r2SCAN predicts that PtPdMg2 (I4/mmm, no. 139) has a calculated density of 9.35 g/cc, an energy relative to competing phases of -9 meV atom⁻¹, a cohesive energy per atom of 4.13 eV per atom and a D(EF) of 0.23 per eV per atom. PBEsol predicts that ScTlOF2 (P4/mmm, no. 123) has a calculated density of 6.97 g/cc. r2SCAN predicts that LaAgZnAsP (P3m1) has a calculated density of 6.35 g/cc, an energy relative to competing phases of 18 meV atom⁻¹ and a cohesive energy per atom of 3.75 eV per atom. r2SCAN gives TaNbS8 (Cc) a calculated density of 3.62 g/cc, an energy relative to competing phases of 23 meV atom⁻¹ and a cohesive energy per atom of 4.54 eV per atom. r2SCAN gives KAsH2 (Cm, no. 8) a calculated density of 2.24 g/cc and a cohesive energy per atom of 2.39 eV per atom. r2SCAN+rVV10 gives SnGa3Sr2H3 (P3m1, no. 156) a calculated density of 5.13 g/cc, an energy relative to competing phases of 2 meV atom⁻¹ and a cohesive energy per atom of 3.16 eV per atom. r2SCAN+rVV10 predicts that Nb2PbCF2 (P-3m1, no. 164) has a calculated density of 7.94 g/cc, an energy relative to competing phases of 155 meV atom⁻¹, a cohesive energy per atom of 5.89 eV per atom and a D(EF) of 0.33 per eV per atom. r2SCAN predicts that RbGeBrF3 (P1, no. 1) has a calculated density of 3.83 g/cc and a cohesive energy per atom of 3.79 eV per atom.